DFT results

## an O vacancy in amorphous In-Ga-Sn oxide (In:Ga:Sn = 1:1:1), mean over sites
DD-PBE0 results
remark: a learned potential made the glass; leaves out levels buried in the valence band, so may be too shallow; some of its traps are shallow in r2SCAN, and may ionise in a larger cell
occupied defect-state KS energy minus CBM energy, charge 0: -2.07 eV

## Ga vacancy near the pseudomorphic In0.5Ga0.5As/InP(001) interface, 5.2 Å into the In0.5Ga0.5As from interface 1, at a site bonded to 4 As, Fermi level at the VBM of In0.5Ga0.5As, against α-Ga
r2SCAN results
remark: one site in one model; the defect moves or rebonds away from this site; not checked against measurements
defect formation energy E_f for q = +3: 3.62 eV
defect formation energy E_f for q = 0: 3.48 eV